DFT results

Task: estimate the PBEsol result for MgIrZn2O6 (R3, no. 146).
Answer: density of states within about 0.4 eV of the Fermi level 0.538 states/eV per atom